Calculated properties

orthorhombic Ge1 La1 Pd1 Si1 in Amm2 by rev-vdW-DF2 → calculated band gap 0.00 eV
orthorhombic ordered W$_{0.5}$Mo$_{0.5}$S$_{1.5}$Se$_{0.5}$ in Pmc2$_1$ by optB88-vdW → calculated band gap 0.99 eV
trigonal Mg2 P2 Sr1 in P$\bar{3}$m1 by mBEEF → calculated band gap 2.08 eV
monoclinic Al1 O4 W1 in C2/m by HSE06 → calculated band gap 2.34 eV
Ca2MgPAs in Cmc21, (110) surface, 12.2 Å film by rVV10 → calculated band gap 0.76 eV
tetragonal Ge2 Ni2 Tb1 in I4/mmm by HSE03 → calculated band gap 0.00 eV
orthorhombic Co1 Fe1 Ni4 in Pmm2 by HISS → calculated band gap 0.00 eV
monoclinic Cl4 Mg1 Tl2 in C2/m, (100)-oriented surface, 11.6-Å-thick slab by HISS → calculated band gap 4.60 eV
BaPbVO4 in Cmcm by r2SCAN+rVV10 → calculated band gap 0.00 eV
orthorhombic Hg1 Te3 Zn2 in Imm2, (010)-oriented surface, 6.6-Å-thick slab by HSE06 → calculated band gap 2.04 eV
monoclinic Ge2 O16 Si4 Sn1 Zr1 in Cm by PBEsol → calculated band gap 2.56 eV
ordered LaAs$_{0.5}$Sb$_{0.5}$, (110)-oriented film, approximately 9 Å thick, {100} in cubic notation by HSE06 → calculated band gap 0.00 eV
monoclinic Ag1 S2 Y1 in C2, (100)-oriented surface, 10.0-Å-thick slab by r2SCAN+D3(BJ)-ATM → calculated band gap 2.20 eV
NiCu in R-3m, (10-11) surface, 4.3 Å film by HSE06 → calculated band gap 0.00 eV
trigonal Ag2 Pd1 Y3 in P$\bar{3}$m1, (11$\bar{2}$0)-oriented surface, 7.5-Å-thick slab by HSE06 → calculated band gap 0.00 eV
tetragonal ordered V$_2$Mo$_{0.25}$W$_{0.75}$Ni in I4/mmm by HSE12 → calculated band gap 0.00 eV
monoclinic Te3 Zr1 in P2$_1$/m by HISS → calculated band gap 0.00 eV [lab value: band gap 0 eV (monoclinic, a metal, no gap)]
monoclinic C6 Nb1 Zr5 in C2/m by HSE06 → calculated band gap 0.00 eV
monoclinic ordered HfMo$_{0.5}$W$_{0.5}$O$_5$ in Pm by PBE0 → calculated band gap 2.80 eV
orthorhombic Cu1 Mn1 Pt3 in Cmcm, (001)-oriented surface, 7.7-Å-thick slab by HSE12s (remark: not the ground state) → calculated band gap 0.00 eV
tetragonal Mg1 N4 Zr3 in I4/mmm, (100)-oriented surface, 9.0-Å-thick slab by HISS → calculated band gap 0.00 eV
monoclinic Nb3 Se8 W1 in Cm by HSE06+D3(BJ) → calculated band gap 0.00 eV
VMn2Co in Fm-3m, (110) surface, 8.0 Å film by MS-PBEl (remark: doubtful) → calculated band gap 0.00 eV
orthorhombic Cl3 K2 Tl1 in Immm, (001)-oriented surface, 13.3-Å-thick slab by HSE06 → calculated band gap 4.62 eV
Ta4IrCo in P4/mcc by r2SCAN-L → calculated band gap 0.00 eV
Ti8Ir2Ga in C2/m, (110) surface, 4.1 Å film by PBEsol → calculated band gap 0.00 eV
tetragonal P1 Sn1 Sr4 in P4/mmm, (101)-oriented surface, 4.4-Å-thick slab by MS-B86bl → calculated band gap 0.00 eV
orthorhombic Ir1 W1 in Cmmm by HSE06 → calculated band gap 0.00 eV
cubic Cr1 W1 in Pm$\bar{3}$m, (110)-oriented surface, 4.2-Å-thick slab by HSE06 → calculated band gap 0.00 eV
orthorhombic Y3 Zn1 in Cmmm by PBEsol → calculated band gap 0.00 eV
Cr2WMoN4 in P-6m2, (11-20) surface, 5.6 Å film by PBEsol (remark: doubtful) → calculated band gap 0.00 eV
Ga4AlP3As2 in R3m, (11-20) surface, 7.8 Å film by HSE06 → calculated band gap 1.82 eV